When trigonal MgCd3Hg2Te6 (space group P3m1) (+1.2% uniaxial strain parallel to [1-100]) is calculated with DFT (PBEsol) (remark: doubtful: differences from other cells or methods may come from unequal k-meshes, smearings or other settings), the lowest optical phonon frequency at Γ (imaginary shown as negative) is 16.39 cm-1.